At the PBEsol level, a neutral Ni-on-Co antisite (site 1 of 2) in Co3Ni4Cu (P2/m) (32-atom cell) shows an electronic density of states near the Fermi level (within about 0.4 eV) of 1.276 states/eV per atom, a spin polarisation near the Fermi level of -63.88 %, a cell spin magnetic moment of 27.37 μ_B and a maximum local spin moment of 1.671 μ_B.

According to MVS, a Ge_Cu center in Pt2CuAl (P4/mmm) (1 in 8) has an electronic density of states near the Fermi level (within about 0.4 eV) of 0.218 states/eV per atom.